According to DFT-PBEsol, tetragonal Nb-Pd-Zn compound NbPd2Zn (I4/mmm) has a bulk modulus of 195 GPa.